Simulation summary

We ran r2SCAN on YFe3RhAs12 [R-3] and found that its D_calc is 7.23 g cm⁻³, its energy above the lowest-energy combination of other phases is 22 meV/atom and its E_coh is 3.79 eV per atom.
When Ba3Hg5 [P6_3/mcm] is calculated with r2SCAN, the bandwidth of hyperbolic dispersion is 0.00 eV, the chroma in the L*a*b* color space is 16, the CIELAB lightness is 82, the CIE a* is 0.00, the b* color value (+ yellow, − blue) is 16 and the minimum plasma frequency over polarization directions is 2.24 eV.
When LuZnPO [R-3m] is calculated with r2SCAN+rVV10, the mean atomic volume is 15.6 Å³/atom.
When HfW2O8 (hafnium tungstate) [C2/c] (gap: HSE06, wavelength: 193, period: 100, width: 30, height: 150) is calculated with an index that was given by hand (remark: with an index that was given by hand), the extinction ratio of the wire grid at 193 nm is 58.0 dB, the 193 nm transmittance as a wire-grid polarizer is 28 %, the thin-film refractive index (n) at λ = 193 nm is 2.20 and the film extinction coefficient at 193 nm is 1.16.
We ran r2SCAN on SrThP2 [I4_1/amd] and found that its high-frequency dielectric constant is 11.33.
When Os4Ge3Si [R3] is calculated with r2SCAN, the net spin moment is 0.00 μB/atom.
We ran r2SCAN on VCr2MnAl [R3m] and found that its net spin moment is 0.00 μB/atom.
We ran r2SCAN on Ba6SrZr(BO3)6 [R-3] and found that its bulk modulus B is 70 GPa.